| compound | symmetry | method | ΔE_mix vs. P63/mmc Si and P63/mmc Ge [meV atom⁻¹] |
|---|---|---|---|
| Si7Ge | Cm | GFN1-xTB (tight binding) | -50.13 |